DFT results

formula; symmetry; system; functional; remark; result
Al2Au; Fm-3m; vacancy-mediated germanium diffusion, Al sublattice, paired with V_Al, rich limits at the elemental references or the onset of spontaneous vacancy formation, other compounds not considered; r²SCAN; "this method missed its lab check; diffusion in real samples may be far faster"; "diffusion activation energy at the equilibrium vacancy concentration under Au-rich conditions 2.07 eV; diffusion activation energy at the equilibrium vacancy concentration under Al-rich conditions 2.80 eV"
a-In-Ga-O (cation ratio In:Ga = 1:2); -; O atom (bonded to 1 In and 2 Ga at 1.81 to 2.20 Å) (the higher in coupling of 2 such), quenched sample no. 6, free of defects; HSE06 on r²SCAN geometries; "such values missed their lab check; a learned potential made the glass"; electric quadrupole coupling constant C_Q of the O-17 nucleus 6.72 MHz
a-In-Ga-O (cation ratio In:Ga = 3:1); -; O atom (neighbours Ga at 1.82 Å (which has 4 O), Ga at 1.84 Å (5 O), In at 2.14 Å (6 O)), non-defective cell, melt-quench realization 7, spectrum broadened by 1 eV, photon energies calibrated using the experimental ZnO peak; r²SCAN with half a core hole; "such values missed their lab check; a learned potential made the glass"; "rising-edge energy at 0.25 Mb in the O K-edge absorption spectrum 532.48 eV; E_centroid (O K-edge XAS, 528–548 eV) 539.20 eV; E_peak (O K-edge XAS, peak 1 of 2) 535.6 eV; energy of the 2nd of 2 maxima in the oxygen K-edge X-ray absorption spectrum 540.9 eV"
clean bixbyite In2O3(111) surface; -; "surface O atom (bonded to 3 In, and to Hf of the adsorbate; 0.3 Å below the adsorbate-free surface's top heavy atom) beside intact adsorbed Hf(NEtMe)4, adsorption density 0.56 nm⁻²"; r²SCAN ΔSCF on r²SCAN+rVV10 geometries; its lab check passed, but had no case like this; "BE(O 1s) relative to E_vac of the surface prior to adsorption (single-line experimental calibration) 535.13 eV; O 1s CLS relative to the substrate component 0.19 eV; initial-state contribution to the O 1s core-level shift relative to the substrate peak 0.10 eV; relaxation contribution to the O 1s chemical shift with respect to the substrate peak 0.09 eV"